compound  symmetry  case  theory  remark  harmonic frequency [cm-1]
α-quartz SiO2  P3221  S on O's site next to a vacancy of Si, charge 0, C1 symmetry, local vibrational mode: the 2nd highest of 2, mostly of atoms other than the defect's S, in a phonon gap  RPBE at r2SCAN's lattice  its lab check passed, but had no case like this; the defect's name may not fit its relaxed structure  870